unsupported 6-cation-layer HfO$_2$ ($\bar{1}$11) slab cleaved from the monoclinic P21/c phase, H$_2$O coverage of 2 per face, 2 La in place of Hf and 1 missing O per 44 Å² cell, central-layer dopants by r2SCAN on r2SCAN+rVV10 geometries (remark: not checked against measurements; sensitive to the arrangement of H) → absolute change on doping in the vacuum-level difference between the two faces 0.32 eV